Calculated properties

DFT-PBEsol run on Ru4Co (space group Immm) finished: density of electronic states g(E) within roughly 0.2 eV on either side of the Fermi level = 1.100 states/eV per atom
hybrid DFT (HSE06) run on B8 AlAs, +1% [0001] uniaxial strain finished: density of electronic states g(E) within roughly 0.2 eV on either side of the Fermi level = 0.158 states/eV per atom, mean Fermi velocity ⟨v_F⟩ = 7.130 10⁵ m/s, energy relative to the unstrained structure = 0.745 meV/atom, longitudinal stress in uniaxial tension (+) or compression (−) = 1.318 GPa
r2SCAN+SOC run on Ba4Rh2Au2CN (space group I4/mmm) finished: density of electronic states g(E) within roughly 0.2 eV on either side of the Fermi level = 0.315 states/eV per atom
DFT (LDA) run on cubic TiC, +1% [110] uniaxial strain, lateral dimensions fixed finished: density of electronic states g(E) within roughly 0.2 eV on either side of the Fermi level = 0.155 states/eV per atom, mean Fermi velocity ⟨v_F⟩ = 5.406 10⁵ m/s
DFT-PBEsol run on TaRh5 (space group Cmmm), +1% (010) biaxial strain, out-of-plane dimension fixed finished: density of electronic states g(E) within roughly 0.2 eV on either side of the Fermi level = 0.826 states/eV per atom, energy relative to the unstrained structure = 5.565 meV/atom, average in-plane stress (σ_xx + σ_yy)/2 (tensile > 0) = 6.138 GPa
DFT-PBEsol run on PtPd2Al (space group Fmmm), +2% [100] uniaxial strain, lateral dimensions fixed finished: density of electronic states g(E) within roughly 0.2 eV on either side of the Fermi level = 0.555 states/eV per atom, energy relative to the unstrained structure = 3.599 meV/atom, longitudinal stress in uniaxial tension (+) or compression (−) = 4.113 GPa
PBEsol+SOC run on Pd2C (space group I4/mcm), lattice parameters set to Pd2B values finished: density of electronic states g(E) within roughly 0.2 eV on either side of the Fermi level = 0.505 states/eV per atom
HSE12 run on Zr3NbIn2C2 (space group P3m1) finished: density of electronic states g(E) within roughly 0.2 eV on either side of the Fermi level = 0.255 states/eV per atom